Simulation summary

Calculations on isolated Cu atom on substrate-free 1H-WS₂ single layer with a same-side S vacancy pair on nearest-neighbour sites of the upper face with RPBE on r²SCAN+rVV10 geometries (remark: the same calculation in r2SCAN+rVV10 missed its lab check) yield a binding energy at the global-minimum site with respect to the free atom, positive if bound of 2.15 eV, a saddle-point energy for permeation relative to the free atom of 2.35 eV, a most favorable site energy, adatom on the perfect sheet as reference of -1.61 eV and a transition-state energy of through-layer migration, adatom on the pristine layer as reference of 2.89 eV.